Simulation summary

alpha-calcium difluoride, interstitial Ti (Ti_i) by HSE06 -> shortest Ti–F separation, defect charge +2 2.19 Å, shortest Ti–F separation, defect charge +1 2.27 Å, shortest Ti–F separation, defect charge 0 2.32 Å